DFT results

Task: estimate the optPBE-vdW result for Rh4Ni3 [Cm].
Answer: electronic DOS in a window of about ±0.2 eV centered on the Fermi energy 1.620 states/eV per atom, spin polarization near the Fermi level -11.71 % and max. atomic spin moment m_s 0.560 μB

Q: What does PBEsol give for CuAu2 [Cmcm, orthorhombic] (+2% (001) biaxial strain)?
A: The electronic DOS in a window of about ±0.2 eV centered on the Fermi energy is 0.287 states/eV per atom, the energy relative to the unstrained structure is 4.776 meV/atom and the mean in-plane stress σ_∥ (positive = tensile) is 2.433 GPa.